Calculated properties

interstitial H near the interface of orthorhombic HfO2(100) on amorphous SiO2 (6.1 Å into the orthorhombic HfO2 from interface 2, bonded to 1 O at charge +1, bonded to 2 Hf at charge -1) was studied in r²SCAN (remark: one site in one model; shallow levels aren't counted; its depth differs with its charge), where its q_stable at EF = E_VBM of orthorhombic HfO₂ equals 1 e and its stable charge q for EF at the CBM of orthorhombic HfO₂ equals -1 e.